* SrAs2 [Pnma, orthorhombic]: r2SCAN+rVV10 Im ε_inter at ħω = 0.5 eV 12, Im ε_inter at ħω = 0.75 eV 10, Im ε_inter at ħω = 1 eV 5.2, Im ε_inter at ħω = 1.25 eV 4.3, Im ε_inter at ħω = 1.5 eV 5.1, Im ε_inter at ħω = 2 eV 6.1
* CaAuAl4 [Cmcm, orthorhombic]: r2SCAN Im ε_inter at ħω = 3 eV 17, Im ε_inter at ħω = 5 eV 4.5
* SrIrPdGaSn [P4/nmm, tetragonal]: r2SCAN Im ε_inter at ħω = 3 eV 6.8, Im ε_inter at ħω = 5 eV 5.0
* La2Pt4AuSb3 [P-4m2, tetragonal]: r2SCAN Im ε_inter at ħω = 3 eV 11, Im ε_inter at ħω = 5 eV 7.8